At the HSE06 with spin–orbit coupling level, the Al0.6875Ga0.3125As0.875Sb0.125/GaAs0.8125Sb0.1875 heterojunction, coherently strained to (001)-oriented GaAs shows a conduction band step from Al0.6875Ga0.3125As0.875Sb0.125 to GaAs0.8125Sb0.1875 of -0.197 eV, a valence band step from GaAs0.8125Sb0.1875 to Al0.6875Ga0.3125As0.875Sb0.125 of -0.440 eV, a calculated bandgap of Al0.6875Ga0.3125As0.875Sb0.125 of 1.626 eV and a calculated bandgap of GaAs0.8125Sb0.1875 of 0.989 eV.

According to HSE06 with spin–orbit coupling, the In0.875Al0.125P/In0.625Al0.375As0.9375P0.0625 heterojunction, coherently strained to (110)-oriented InP has a conduction band step from In0.875Al0.125P to In0.625Al0.375As0.9375P0.0625 of -0.017 eV, a valence band step from In0.625Al0.375As0.9375P0.0625 to In0.875Al0.125P of -0.313 eV, a calculated bandgap of In0.875Al0.125P of 1.537 eV and a calculated bandgap of In0.625Al0.375As0.9375P0.0625 of 1.207 eV.

At the a dielectric-dependent hybrid with spin–orbit coupling level, the CaHfO3/LaAl0.25Sc0.75O3 heterojunction, coherently strained to (001)-oriented Ca0.5Pb0.5SnO3 (remark: this method failed a lab check: barrier for electrons) shows a conduction band step from CaHfO3 to LaAl0.25Sc0.75O3 of 0.087 eV.

At the HSE06 with spin–orbit coupling level, the AlAs/In0.8125Al0.1875P heterojunction, coherently strained to (001)-oriented AlAs0.875Sb0.125 shows a conduction band step from AlAs to In0.8125Al0.1875P of -0.055 eV, a valence band step from In0.8125Al0.1875P to AlAs of 0.009 eV, a calculated bandgap of AlAs of 1.898 eV and a calculated bandgap of In0.8125Al0.1875P of 1.852 eV.

At the HSE06 with spin–orbit coupling level, the Al0.0625Ga0.9375As0.0625Sb0.9375/InAs heterojunction, coherently strained to (001)-oriented AlAs0.3125Sb0.6875 shows a conduction band step from Al0.0625Ga0.9375As0.0625Sb0.9375 to InAs of -0.917 eV, a valence band step from InAs to Al0.0625Ga0.9375As0.0625Sb0.9375 of 0.565 eV, a calculated bandgap of Al0.0625Ga0.9375As0.0625Sb0.9375 of 0.665 eV and a calculated bandgap of InAs of 0.312 eV.

At the HSE06 with spin–orbit coupling level, the Zn0.1875Cd0.5625Mg0.25S0.9375Te0.0625/CdS heterojunction, coherently strained to (001)-oriented MgS0.8125Te0.1875 shows a conduction band step from Zn0.1875Cd0.5625Mg0.25S0.9375Te0.0625 to CdS of -0.439 eV, a valence band step from CdS to Zn0.1875Cd0.5625Mg0.25S0.9375Te0.0625 of 0.155 eV, a calculated bandgap of Zn0.1875Cd0.5625Mg0.25S0.9375Te0.0625 of 2.377 eV and a calculated bandgap of CdS of 2.093 eV.

According to a dielectric-dependent hybrid with spin–orbit coupling, the Ba0.5Pb0.5Zr0.5Sn0.5O3/PbZrO3 heterojunction, coherently strained to (001)-oriented Ba0.5Pb0.5Zr0.5Sn0.5O3 (remark: this method failed a lab check: barrier for electrons) has a conduction band step from Ba0.5Pb0.5Zr0.5Sn0.5O3 to PbZrO3 of -0.536 eV.

At the HSE06 with spin–orbit coupling level, the In0.0625Al0.5625Ga0.375Sb/CdS0.75Te0.25 heterojunction, coherently strained to (110)-oriented Zn0.9375Mg0.0625Te (remark: this method failed a lab check: barrier for electrons) shows a conduction band step from In0.0625Al0.5625Ga0.375Sb to CdS0.75Te0.25 of -1.107 eV.

According to HSE06 with spin–orbit coupling, the GaAs0.875P0.125/Al0.9375Ga0.0625P heterojunction, coherently strained to (001)-oriented In0.1875Al0.8125P has a conduction band step from GaAs0.875P0.125 to Al0.9375Ga0.0625P of -0.489 eV, a valence band step from Al0.9375Ga0.0625P to GaAs0.875P0.125 of 1.042 eV, a calculated bandgap of GaAs0.875P0.125 of 1.540 eV and a calculated bandgap of Al0.9375Ga0.0625P of 2.093 eV.

According to HSE06 with spin–orbit coupling, the GaP/AlP heterojunction, coherently strained to (001)-oriented In0.0625Al0.9375P has a conduction band step from GaP to AlP of -0.505 eV, a valence band step from AlP to GaP of 0.637 eV, a calculated bandgap of GaP of 2.072 eV and a calculated bandgap of AlP of 2.204 eV. When the interface of AlP with GaP (zincblende) is measured, the valence band offset is 0.55 eV (GaP's edge is the higher).

At the HSE06 with spin–orbit coupling level, the In0.5Al0.375Ga0.125P/Al0.9375Ga0.0625As heterojunction, coherently strained to (001)-oriented GaAs shows a conduction band step from In0.5Al0.375Ga0.125P to Al0.9375Ga0.0625As of -0.059 eV, a valence band step from Al0.9375Ga0.0625As to In0.5Al0.375Ga0.125P of -0.173 eV, a calculated bandgap of In0.5Al0.375Ga0.125P of 2.200 eV and a calculated bandgap of Al0.9375Ga0.0625As of 1.968 eV.

At the HSE06 with spin–orbit coupling level, the AlAs0.5Sb0.5/AlAs0.3125Sb0.6875 heterojunction, coherently strained to (110)-oriented InP shows a conduction band step from AlAs0.5Sb0.5 to AlAs0.3125Sb0.6875 of -0.084 eV, a valence band step from AlAs0.3125Sb0.6875 to AlAs0.5Sb0.5 of -0.256 eV, a calculated bandgap of AlAs0.5Sb0.5 of 1.520 eV and a calculated bandgap of AlAs0.3125Sb0.6875 of 1.180 eV.

According to a dielectric-dependent hybrid with spin–orbit coupling, β-Al1.25Ga0.75O3/β-Ga2O3 on β-Al1.5In0.25Ga0.25O3(001) has a conduction band step from β-Al1.25Ga0.75O3 to β-Ga2O3 of -1.164 eV, a calculated bandgap of β-Al1.25Ga0.75O3 of 6.568 eV and a calculated bandgap of β-Ga2O3 of 5.209 eV.

According to HSE06 with spin–orbit coupling, InP/CdS0.8125Se0.1875 on InP(110) (remark: this method failed a lab check: barrier for electrons) has a conduction band step from InP to CdS0.8125Se0.1875 of -0.208 eV.

According to HSE06 with spin–orbit coupling, Si/Si0.75Ge0.25 on Si0.25Ge0.75(110) has a conduction band step from Si to Si0.75Ge0.25 of 0.139 eV, a valence band step from Si0.75Ge0.25 to Si of -0.131 eV, a calculated bandgap of Si of 0.909 eV and a calculated bandgap of Si0.75Ge0.25 of 0.917 eV. Experimentally, the interface of Si with Si0.75Ge0.25 has a conduction band offset of 20 meV, or 0.02 eV (Si0.75Ge0.25's edge is the higher, film, SiGe compressively strained on unstrained Si, type II, heavily doped, uncertainty at least 60 meV, X-ray photoelectron spectroscopy) and a valence band offset of 180 meV, or 0.18 eV (Si0.75Ge0.25's edge is the higher, film, strained, on unstrained Si (y = 0), error 60 meV, in situ x-ray photoemission).

At the HSE06 with spin–orbit coupling level, the In0.0625Ga0.9375N/Al0.6875Ga0.3125N heterojunction, coherently strained to (0001)-oriented GaN shows a conduction band step from In0.0625Ga0.9375N to Al0.6875Ga0.3125N of 0.994 eV, a calculated bandgap of In0.0625Ga0.9375N of 2.962 eV and a calculated bandgap of Al0.6875Ga0.3125N of 4.447 eV.

At the HSE06 with spin–orbit coupling level, the ZnSe0.1875Te0.8125/Hg0.5Zn0.5Se heterojunction, coherently strained to (001)-oriented CdSe shows a conduction band step from ZnSe0.1875Te0.8125 to Hg0.5Zn0.5Se of -1.386 eV, a valence band step from Hg0.5Zn0.5Se to ZnSe0.1875Te0.8125 of 0.289 eV, a calculated bandgap of ZnSe0.1875Te0.8125 of 1.746 eV and a calculated bandgap of Hg0.5Zn0.5Se of 0.649 eV.

At the HSE06 with spin–orbit coupling level, the In0.9375Al0.0625P/In0.75Al0.25As0.75P0.25 heterojunction, coherently strained to (110)-oriented GaAs0.4375Sb0.5625 shows a conduction band step from In0.9375Al0.0625P to In0.75Al0.25As0.75P0.25 of -0.036 eV, a valence band step from In0.75Al0.25As0.75P0.25 to In0.9375Al0.0625P of -0.259 eV, a calculated bandgap of In0.9375Al0.0625P of 1.407 eV and a calculated bandgap of In0.75Al0.25As0.75P0.25 of 1.112 eV.

At the a dielectric-dependent hybrid with spin–orbit coupling level, the β-AlGaO3/β-Al0.5Ga1.5O3 heterojunction, coherently strained to (001)-oriented β-Al0.5Ga1.5O3 shows a conduction band step from β-AlGaO3 to β-Al0.5Ga1.5O3 of -0.512 eV, a calculated bandgap of β-AlGaO3 of 6.190 eV and a calculated bandgap of β-Al0.5Ga1.5O3 of 5.547 eV.

At the a dielectric-dependent hybrid with spin–orbit coupling level, the β-AlIn0.5Ga0.5O3/β-Al0.75Ga1.25O3 heterojunction, coherently strained to (001)-oriented β-Ga2O3 shows a conduction band step from β-AlIn0.5Ga0.5O3 to β-Al0.75Ga1.25O3 of 0.455 eV, a calculated bandgap of β-AlIn0.5Ga0.5O3 of 5.142 eV and a calculated bandgap of β-Al0.75Ga1.25O3 of 5.714 eV.

At the HSE06 with spin–orbit coupling level, the Hg0.1875Cd0.8125S/Cd0.4375Mg0.5625S0.375Se0.625 heterojunction, coherently strained to (001)-oriented InP shows a conduction band step from Hg0.1875Cd0.8125S to Cd0.4375Mg0.5625S0.375Se0.625 of 0.842 eV, a valence band step from Cd0.4375Mg0.5625S0.375Se0.625 to Hg0.1875Cd0.8125S of 0.091 eV, a calculated bandgap of Hg0.1875Cd0.8125S of 1.727 eV and a calculated bandgap of Cd0.4375Mg0.5625S0.375Se0.625 of 2.659 eV.

At the HSE06 with spin–orbit coupling level, Hg0.625Cd0.375S/Cd0.125Mg0.875Se on InP(001) shows a conduction band step from Hg0.625Cd0.375S to Cd0.125Mg0.875Se of 1.700 eV, a valence band step from Cd0.125Mg0.875Se to Hg0.625Cd0.375S of 0.523 eV, a calculated bandgap of Hg0.625Cd0.375S of 0.926 eV and a calculated bandgap of Cd0.125Mg0.875Se of 3.148 eV.

According to HSE06 with spin–orbit coupling, the Al0.5625Ga0.4375As/In0.375Ga0.625P heterojunction, coherently strained to (001)-oriented AlAs has a conduction band step from Al0.5625Ga0.4375As to In0.375Ga0.625P of -0.137 eV, a valence band step from In0.375Ga0.625P to Al0.5625Ga0.4375As of 0.108 eV, a calculated bandgap of Al0.5625Ga0.4375As of 1.948 eV and a calculated bandgap of In0.375Ga0.625P of 1.918 eV.

At the HSE06 with spin–orbit coupling level, the Hg0.5Zn0.5S/In0.375Al0.625P heterojunction, coherently strained to (110)-oriented GaAs (remark: this method failed a lab check: barrier for electrons) shows a conduction band step from Hg0.5Zn0.5S to In0.375Al0.625P of 0.934 eV.

According to HSE06 with spin–orbit coupling, the Si0.78125Ge0.21875/Si0.96875Ge0.03125 heterojunction, coherently strained to (001)-oriented Si0.9375Ge0.0625 has a conduction band step from Si0.78125Ge0.21875 to Si0.96875Ge0.03125 of -0.082 eV, a valence band step from Si0.96875Ge0.03125 to Si0.78125Ge0.21875 of 0.187 eV, a calculated bandgap of Si0.78125Ge0.21875 of 0.985 eV and a calculated bandgap of Si0.96875Ge0.03125 of 1.090 eV.

At the a dielectric-dependent hybrid with spin–orbit coupling level, the KTaO3/NaSbO3 heterojunction, coherently strained to (001)-oriented Ba0.5Pb0.5Ti0.25Ge0.75O3 (remark: this method failed a lab check: barrier for electrons) shows a conduction band step from KTaO3 to NaSbO3 of -1.030 eV.

According to HSE06 with spin–orbit coupling, the Zn0.375Cd0.3125Mg0.3125Se/Zn0.0625Cd0.3125Mg0.625Se heterojunction, coherently strained to (001)-oriented InP has a conduction band step from Zn0.375Cd0.3125Mg0.3125Se to Zn0.0625Cd0.3125Mg0.625Se of 0.153 eV, a valence band step from Zn0.0625Cd0.3125Mg0.625Se to Zn0.375Cd0.3125Mg0.3125Se of 0.201 eV, a calculated bandgap of Zn0.375Cd0.3125Mg0.3125Se of 2.276 eV and a calculated bandgap of Zn0.0625Cd0.3125Mg0.625Se of 2.630 eV.

According to a dielectric-dependent hybrid with spin–orbit coupling, β-Al1.25Ga0.75O3/β-Al0.5Ga1.5O3 on β-Ga2O3(010) has a conduction band step from β-Al1.25Ga0.75O3 to β-Al0.5Ga1.5O3 of -0.795 eV, a calculated bandgap of β-Al1.25Ga0.75O3 of 6.367 eV and a calculated bandgap of β-Al0.5Ga1.5O3 of 5.440 eV.

At the HSE06 with spin–orbit coupling level, the ZnS0.1875Se0.4375Te0.375/ZnSe heterojunction, coherently strained to (001)-oriented GaAs shows a conduction band step from ZnS0.1875Se0.4375Te0.375 to ZnSe of -0.231 eV, a valence band step from ZnSe to ZnS0.1875Se0.4375Te0.375 of 0.586 eV, a calculated bandgap of ZnS0.1875Se0.4375Te0.375 of 1.964 eV and a calculated bandgap of ZnSe of 2.318 eV.

According to HSE06 with spin–orbit coupling, the Al0.9375Ga0.0625As/In0.1875Ga0.8125As heterojunction, coherently strained to (001)-oriented GaAs has a conduction band step from Al0.9375Ga0.0625As to In0.1875Ga0.8125As of -0.313 eV, a valence band step from In0.1875Ga0.8125As to Al0.9375Ga0.0625As of -0.621 eV, a calculated bandgap of Al0.9375Ga0.0625As of 1.968 eV and a calculated bandgap of In0.1875Ga0.8125As of 1.035 eV.

At the HSE06 with spin–orbit coupling level, the GaSb/In0.375Al0.625As0.4375Sb0.5625 heterojunction, coherently strained to (001)-oriented GaSb shows a conduction band step from GaSb to In0.375Al0.625As0.4375Sb0.5625 of 0.115 eV, a valence band step from In0.375Al0.625As0.4375Sb0.5625 to GaSb of 0.502 eV, a calculated bandgap of GaSb of 0.589 eV and a calculated bandgap of In0.375Al0.625As0.4375Sb0.5625 of 1.206 eV.

At the a dielectric-dependent hybrid with spin–orbit coupling level, the LaAl0.5In0.5O3/SrTiO3 heterojunction, coherently strained to (001)-oriented SrTiO3 (remark: this method failed a lab check: barrier for electrons) shows a conduction band step from LaAl0.5In0.5O3 to SrTiO3 of -2.636 eV.